Simulation summary

## Fe4SiCl12F4 [F-43m]
derived from the RPA on the spins' coupling (on r²SCAN+U's orbitals) results
lead of the best antiparallel order over parallel spins by the RPA: 83 meV per magnetic atom

## CoF3 [C2/c]
derived from the RPA on the spins' coupling (on r²SCAN+U's orbitals) results
lead of the best antiparallel order over parallel spins by the RPA: 103 meV per magnetic atom

## FeCN3H6S2 [P21/c, monoclinic]
derived from the RPA on the spins' coupling (on r²SCAN+U's orbitals) results
lead of the best antiparallel order over parallel spins by the RPA: 575 meV per magnetic atom

## In2VTe4 [P-3m1, trigonal]
derived from the RPA on the spins' coupling (on r²SCAN+U's orbitals) results
remark: too small to rank the orders
lead of the best antiparallel order over parallel spins by the RPA: 0.0 meV per magnetic atom